trigonal GeTiS₂Te₂ (P3̄m1)
functional: vdW-DF-C09
density of states N(E) averaged over approximately E$_{F}$ ± 0.2 eV: 0.327 states/eV per atom

Al$_{4}$MgLa (F$\bar{4}$3m, cubic)
functional: PBEsol
mass density: 3.658 g/cm^3
average nearest-neighbor distance ⟨d$_{NN}$⟩: 2.948 Å
cell parameter a: 7.896 Å
avg. NN distance at the La site (16 neighbors): 3.309 Å